Simulation summary

r2SCAN+rVV10 run on W(110)/w-Al0.67Sc0.33N(0001)/W(110) capacitor in short circuit, 8 cation planes thick, ordered alloy with zigzag chains of the rarer cation, bcc W strained to fit the film, abrupt single-domain model, with 1/3 N added for each outermost cation at its top interface, polarized toward the top interface, at the interface that the polarization points away from (remark: not checked against measurements) finished: areal density of contacts from the film's N to the electrode's W = 18.1 per nm², shortest length of contacts from the film's N to the electrode's W = 2.05 Å, mean length of contacts from the film's N to the electrode's W = 2.31 Å, areal density of contacts from the film's Al to the electrode's W = 18.1 per nm², shortest length of contacts from the film's Al to the electrode's W = 2.68 Å, mean length of contacts from the film's Al to the electrode's W = 3.05 Å